Compound, Space group, Method, Result
langasite Ba₃Co₃(TeO₆)(PO₄)₂, -, r2SCAN+U, Ba c-axis RMS displacement at 298 K 0.097 Å; r.m.s. amplitude of thermal vibration of Ba transverse to the c-axis at T = 298 K 0.095 Å; Co c-axis RMS displacement at 298 K 0.085 Å; r.m.s. amplitude of thermal vibration of Co transverse to the c-axis at T = 298 K 0.095 Å; P c-axis RMS displacement at 298 K 0.078 Å; r.m.s. amplitude of thermal vibration of P transverse to the c-axis at T = 298 K 0.082 Å
CdSeO₄·H₂O, "P2₁/c, No. 14", r²SCAN, root mean square displacement (RMSD) of Se along the crystallographic a axis at 298 K 0.101 Å; u_rms(Se) along b at 298 K 0.094 Å; Se c-axis RMS displacement at 298 K 0.115 Å; root mean square displacement (RMSD) of O along the crystallographic a axis at 298 K 0.129 Å; u_rms(O) along b at 298 K 0.128 Å; O c-axis RMS displacement at 298 K 0.142 Å
Mn2ScInO6, R3, r2SCAN+U, Mn c-axis RMS displacement at 298 K 0.068 Å; r.m.s. amplitude of thermal vibration of Mn transverse to the c-axis at T = 298 K 0.063 Å; Sc c-axis RMS displacement at 298 K 0.070 Å; r.m.s. amplitude of thermal vibration of Sc transverse to the c-axis at T = 298 K 0.063 Å; In c-axis RMS displacement at 298 K 0.067 Å; r.m.s. amplitude of thermal vibration of In transverse to the c-axis at T = 298 K 0.063 Å
BaLaCuTe₃, "P2₁/m, No. 11", r2SCAN+rVV10, root mean square displacement (RMSD) of Cu along the crystallographic a axis at 298 K 0.200 Å; u_rms(Cu) along b at 298 K 0.270 Å; Cu c-axis RMS displacement at 298 K 0.151 Å; root mean square displacement (RMSD) of Te along the crystallographic a axis at 298 K 0.144 Å; u_rms(Te) along b at 298 K 0.116 Å; Te c-axis RMS displacement at 298 K 0.115 Å
Hg(OH)F, "P2₁2₁2₁, No. 19", r²SCAN, root mean square displacement (RMSD) of H along the crystallographic a axis at 298 K 0.149 Å; u_rms(H) along b at 298 K 0.182 Å; H c-axis RMS displacement at 298 K 0.169 Å; root mean square displacement (RMSD) of F along the crystallographic a axis at 298 K 0.129 Å; u_rms(F) along b at 298 K 0.165 Å; F c-axis RMS displacement at 298 K 0.156 Å
K₃TaS₄, "Pnma, No. 62", r2SCAN+rVV10, root mean square displacement (RMSD) of S along the crystallographic a axis at 298 K 0.144 Å; u_rms(S) along b at 298 K 0.170 Å; S c-axis RMS displacement at 298 K 0.158 Å
Ba₂Hf₃O₈, "C2/m, No. 12", r²SCAN, root mean square displacement (RMSD) of O along the crystallographic a axis at 298 K 0.090 Å; u_rms(O) along b at 298 K 0.087 Å; O c-axis RMS displacement at 298 K 0.086 Å
ZnCoON, "P4/nmm, No. 129", r²SCAN, Zn c-axis RMS displacement at 298 K 0.131 Å; r.m.s. amplitude of thermal vibration of Zn transverse to the c-axis at T = 298 K 0.080 Å; Co c-axis RMS displacement at 298 K 0.079 Å; r.m.s. amplitude of thermal vibration of Co transverse to the c-axis at T = 298 K 0.073 Å; O c-axis RMS displacement at 298 K 0.104 Å; r.m.s. amplitude of thermal vibration of O transverse to the c-axis at T = 298 K 0.078 Å
K₂CaMgSb₂, "P4̄m2, No. 115", r2SCAN+rVV10, K c-axis RMS displacement at 298 K 0.149 Å; r.m.s. amplitude of thermal vibration of K transverse to the c-axis at T = 298 K 0.172 Å; Ca c-axis RMS displacement at 298 K 0.130 Å; r.m.s. amplitude of thermal vibration of Ca transverse to the c-axis at T = 298 K 0.108 Å; Mg c-axis RMS displacement at 298 K 0.140 Å; r.m.s. amplitude of thermal vibration of Mg transverse to the c-axis at T = 298 K 0.117 Å
NiMnTeO6, P42nm, r2SCAN+U, O c-axis RMS displacement at 298 K 0.061 Å; r.m.s. amplitude of thermal vibration of O transverse to the c-axis at T = 298 K 0.075 Å
Na₂ZnSiO₄, "Pc, No. 7", r²SCAN, root mean square displacement (RMSD) of Si along the crystallographic a axis at 298 K 0.078 Å; u_rms(Si) along b at 298 K 0.077 Å; Si c-axis RMS displacement at 298 K 0.076 Å; root mean square displacement (RMSD) of O along the crystallographic a axis at 298 K 0.107 Å; u_rms(O) along b at 298 K 0.106 Å; O c-axis RMS displacement at 298 K 0.099 Å
BaAgB₉O₁₅, "R3c, No. 161", r²SCAN, Ag c-axis RMS displacement at 298 K 0.220 Å; r.m.s. amplitude of thermal vibration of Ag transverse to the c-axis at T = 298 K 0.117 Å; Ba c-axis RMS displacement at 298 K 0.132 Å; r.m.s. amplitude of thermal vibration of Ba transverse to the c-axis at T = 298 K 0.104 Å; B c-axis RMS displacement at 298 K 0.092 Å; r.m.s. amplitude of thermal vibration of B transverse to the c-axis at T = 298 K 0.106 Å
LaZnAsO, R-3m, r²SCAN, La c-axis RMS displacement at 298 K 0.072 Å; r.m.s. amplitude of thermal vibration of La transverse to the c-axis at T = 298 K 0.072 Å; Zn c-axis RMS displacement at 298 K 0.103 Å; r.m.s. amplitude of thermal vibration of Zn transverse to the c-axis at T = 298 K 0.098 Å; As c-axis RMS displacement at 298 K 0.079 Å; r.m.s. amplitude of thermal vibration of As transverse to the c-axis at T = 298 K 0.084 Å
Ba₃SrBiO₆, "R3̄, No. 148", r²SCAN, Ba c-axis RMS displacement at 298 K 0.096 Å; r.m.s. amplitude of thermal vibration of Ba transverse to the c-axis at T = 298 K 0.094 Å; Sr c-axis RMS displacement at 298 K 0.077 Å; r.m.s. amplitude of thermal vibration of Sr transverse to the c-axis at T = 298 K 0.097 Å; Bi c-axis RMS displacement at 298 K 0.073 Å; r.m.s. amplitude of thermal vibration of Bi transverse to the c-axis at T = 298 K 0.079 Å
ilmenite-type MgGeO3, R-3, r²SCAN, Mg c-axis RMS displacement at 298 K 0.069 Å; r.m.s. amplitude of thermal vibration of Mg transverse to the c-axis at T = 298 K 0.067 Å; Ge c-axis RMS displacement at 298 K 0.057 Å; r.m.s. amplitude of thermal vibration of Ge transverse to the c-axis at T = 298 K 0.051 Å; O c-axis RMS displacement at 298 K 0.066 Å; r.m.s. amplitude of thermal vibration of O transverse to the c-axis at T = 298 K 0.063 Å
Ag₂TeO₅, "Cc, No. 9", r²SCAN, root mean square displacement (RMSD) of Ag along the crystallographic a axis at 298 K 0.091 Å; u_rms(Ag) along b at 298 K 0.098 Å; Ag c-axis RMS displacement at 298 K 0.118 Å; root mean square displacement (RMSD) of Te along the crystallographic a axis at 298 K 0.073 Å; u_rms(Te) along b at 298 K 0.071 Å; Te c-axis RMS displacement at 298 K 0.074 Å
LTT Pr₂NiO₄, -, r2SCAN+U, Pr c-axis RMS displacement at 298 K 0.059 Å; r.m.s. amplitude of thermal vibration of Pr transverse to the c-axis at T = 298 K 0.077 Å; Ni c-axis RMS displacement at 298 K 0.091 Å; r.m.s. amplitude of thermal vibration of Ni transverse to the c-axis at T = 298 K 0.056 Å; O c-axis RMS displacement at 298 K 0.087 Å; r.m.s. amplitude of thermal vibration of O transverse to the c-axis at T = 298 K 0.092 Å
AlN, R3m, r²SCAN, Al c-axis RMS displacement at 298 K 0.056 Å; r.m.s. amplitude of thermal vibration of Al transverse to the c-axis at T = 298 K 0.055 Å; N c-axis RMS displacement at 298 K 0.058 Å; r.m.s. amplitude of thermal vibration of N transverse to the c-axis at T = 298 K 0.058 Å
YBiFe₂O₆, "R3, No. 146", r2SCAN+U, O c-axis RMS displacement at 298 K 0.090 Å; r.m.s. amplitude of thermal vibration of O transverse to the c-axis at T = 298 K 0.081 Å
Sr₃MgPdO₆, "R3̄c, No. 167", r²SCAN, O c-axis RMS displacement at 298 K 0.079 Å; r.m.s. amplitude of thermal vibration of O transverse to the c-axis at T = 298 K 0.083 Å
Ca₂HfMoO₆, "P2₁/c, No. 14", r2SCAN+U, root mean square displacement (RMSD) of Mo along the crystallographic a axis at 298 K 0.053 Å; u_rms(Mo) along b at 298 K 0.052 Å; Mo c-axis RMS displacement at 298 K 0.053 Å; root mean square displacement (RMSD) of O along the crystallographic a axis at 298 K 0.080 Å; u_rms(O) along b at 298 K 0.080 Å; O c-axis RMS displacement at 298 K 0.082 Å
K₂Ni₃F₈, "C2/m, No. 12", r2SCAN+U, root mean square displacement (RMSD) of F along the crystallographic a axis at 298 K 0.120 Å; u_rms(F) along b at 298 K 0.116 Å; F c-axis RMS displacement at 298 K 0.116 Å
Ba2Pt, R-3m, r2SCAN+rVV10, Ba c-axis RMS displacement at 298 K 0.161 Å; r.m.s. amplitude of thermal vibration of Ba transverse to the c-axis at T = 298 K 0.144 Å; Pt c-axis RMS displacement at 298 K 0.181 Å; r.m.s. amplitude of thermal vibration of Pt transverse to the c-axis at T = 298 K 0.138 Å
ZnCrRhO4, Imma, r2SCAN+U, root mean square displacement (RMSD) of Zn along the crystallographic a axis at 298 K 0.071 Å; u_rms(Zn) along b at 298 K 0.071 Å; Zn c-axis RMS displacement at 298 K 0.071 Å; root mean square displacement (RMSD) of Cr along the crystallographic a axis at 298 K 0.057 Å; u_rms(Cr) along b at 298 K 0.059 Å; Cr c-axis RMS displacement at 298 K 0.057 Å
SrCu₂O₃, "Cmmm, No. 65", r²SCAN, root mean square displacement (RMSD) of O along the crystallographic a axis at 298 K 0.076 Å; u_rms(O) along b at 298 K 0.071 Å; O c-axis RMS displacement at 298 K 0.121 Å
4Ha-NbSe₂, -, r2SCAN+rVV10, Nb c-axis RMS displacement at 298 K 0.088 Å; r.m.s. amplitude of thermal vibration of Nb transverse to the c-axis at T = 298 K 0.074 Å; Se c-axis RMS displacement at 298 K 0.083 Å; r.m.s. amplitude of thermal vibration of Se transverse to the c-axis at T = 298 K 0.080 Å
Ca₅FeO₆, "C2/m, No. 12", r2SCAN+U, root mean square displacement (RMSD) of Ca along the crystallographic a axis at 298 K 0.070 Å; u_rms(Ca) along b at 298 K 0.071 Å; Ca c-axis RMS displacement at 298 K 0.070 Å; root mean square displacement (RMSD) of Fe along the crystallographic a axis at 298 K 0.082 Å; u_rms(Fe) along b at 298 K 0.091 Å; Fe c-axis RMS displacement at 298 K 0.081 Å
Nd₃Si₂S₈I, "C2/c, No. 15", r²SCAN, root mean square displacement (RMSD) of S along the crystallographic a axis at 298 K 0.100 Å; u_rms(S) along b at 298 K 0.100 Å; S c-axis RMS displacement at 298 K 0.101 Å; root mean square displacement (RMSD) of I along the crystallographic a axis at 298 K 0.109 Å; u_rms(I) along b at 298 K 0.101 Å; I c-axis RMS displacement at 298 K 0.187 Å
CuScOSe, "P4/nmm, No. 129", r²SCAN, Se c-axis RMS displacement at 298 K 0.087 Å; r.m.s. amplitude of thermal vibration of Se transverse to the c-axis at T = 298 K 0.105 Å
AgFeO4, P-1, r2SCAN+U, root mean square displacement (RMSD) of O along the crystallographic a axis at 298 K 0.108 Å; u_rms(O) along b at 298 K 0.100 Å; O c-axis RMS displacement at 298 K 0.106 Å
ZnMoO₄, "P1̄, No. 2", r²SCAN, root mean square displacement (RMSD) of Zn along the crystallographic a axis at 298 K 0.091 Å; u_rms(Zn) along b at 298 K 0.092 Å; Zn c-axis RMS displacement at 298 K 0.097 Å; root mean square displacement (RMSD) of Mo along the crystallographic a axis at 298 K 0.080 Å; u_rms(Mo) along b at 298 K 0.086 Å; Mo c-axis RMS displacement at 298 K 0.086 Å
CsRb₂TlCl₄, "P2/m, No. 10", r2SCAN+rVV10, root mean square displacement (RMSD) of Cs along the crystallographic a axis at 298 K 0.184 Å; u_rms(Cs) along b at 298 K 0.177 Å; Cs c-axis RMS displacement at 298 K 0.176 Å; root mean square displacement (RMSD) of Rb along the crystallographic a axis at 298 K 0.182 Å; u_rms(Rb) along b at 298 K 0.173 Å; Rb c-axis RMS displacement at 298 K 0.186 Å